formula	case	functional	remark	result
isolated slab with 3 metal-atom layers built from bulk P21/c Hf0.5Zr0.5O2 in the (011) orientation	Hf planes alternating with Zr planes, no capping or adsorbates	r2SCAN+rVV10	the same calculation in HSE06 missed its lab check; the k-mesh can miss a band edge	ionisation potential from the bulk valence band maximum at the higher-vacuum-level face 7.18 eV; IP (bulk VBM, lower-vacuum-level side) 6.44 eV
Pca2_1 HfO2 (110) slab in vacuum (8 cation layers)	polar along c, each face carrying 1 HF per 36 Å² surface cell	HSE06 on r2SCAN+rVV10 geometries	this method missed its lab check; sensitive to the arrangement of H; the k-mesh can miss a band edge	mean bulk-based ionization potential (IP) of the top and bottom surfaces 8.42 eV
a free-standing (010) film of 5 cation layers cut from monoclinic (P21/c) ZrO2	bare	one-shot HSE06 on r2SCAN+rVV10 orbitals and geometries	not checked against measurements; it may have no barrier to the lower form; only metastable; the k-mesh can miss a band edge	ionization energy (IE) on the side with the higher vacuum energy 8.54 eV; IE (lower-E_vac face) 8.39 eV; E_vac − E_CBM at the surface with the higher vacuum level 3.71 eV; electron affinity Eea of the termination with the lower vacuum energy 3.57 eV; computed bandgap energy (counting any surface states) 4.83 eV